AlMo₃ in No. 223, free-standing [111] NW (diameter 0.42 nm), 8 atoms/cell, cell formula Al₂Mo₆ by r²SCAN (remark: partly reconstructed from the ideal cut; magnetic here, unlike the bulk, perhaps spuriously; another spin state competes) -> Fermi-level density of states D(EF) after broadening (EF lying in the energy gap) 0.0718 states/(eV atom)